Computed values

Task: estimate the r²SCAN+rVV10 result for Pd substituting for Ni in Pt2Ni2GeSi in P4mm (1 in 8).
Answer: density of electronic states g(E) within roughly 0.4 eV on either side of the Fermi level 0.191 states/eV per atom

Q: What does PET-OMat-S+D3(BJ) (machine-learned potential) give for a neutral As vacancy (site 5 of 7) in In3Al4As7 in Cm (42-atom cell, from the pure elements)?
A: The E_form is 1.94 eV.

Q: What does rev-vdW-DF2 give for rhombohedral TaVMo2O11 in R3m?
A: The average volume per atom is 14.9 Å3/atom.

Task: estimate the HSEsol+SOC result for cubic Mg2YAg in F-43m.
Answer: density of electronic states g(E) within roughly 0.2 eV on either side of the Fermi level 0.472 states/eV per atom and Fermi velocity averaged over the Fermi surface 5.229 10⁵ m/s

Q: What does PET-OMAD-S+D3(BJ) (machine-learned potential) give for monoclinic Zr4TeSSe6 in Pm?
A: The average volume per atom is 23.2 Å3/atom.

Task: estimate the r²SCAN+D3(BJ) result for a neutral Nb-on-W antisite in NbWS3Te in Pm (36-atom cell, from the pure elements).
Answer: E_form -1.02 eV

Task: estimate the PET-MAD-S 1.6 (machine-learned potential) result for the hexagonal SrPdIn(10-10) surface in P-62m (13.0 Å slab).
Answer: surface formation energy 0.81 J m⁻²

Q: What does GGA-PBEsol give for the point defect In_Ag (8-fold site) in tetragonal Mg5Ag4Cu in P4/mmm (1/16 substitution)?
A: The density of electronic states g(E) within roughly 0.4 eV on either side of the Fermi level is 0.282 states/eV per atom.

Q: What does GGA-PBEsol give for the point defect P_B (q = 0) in orthorhombic Al3BP2As2 in Pmm2 (calculated in a cell of 72 atoms)?
A: The calculated HOMO-LUMO gap is 0.000 eV.

Task: estimate the r²SCAN result for monoclinic Ti2Mo6Al in C2/m.
Answer: formation enthalpy -0.13 eV/atom

Q: What does GGA-PBEsol give for a (110) slab of orthorhombic barium vanadium sulfide (BaVS3) in C222_1 (22.9 Å slab)?
A: The surface formation energy is 0.33 J m⁻².

Q: What does GGA-PBEsol give for the tetragonal MoNi2Si2(100) surface in P4/mbm (6.7 Å slab)?
A: The surface formation energy is 2.43 J m⁻².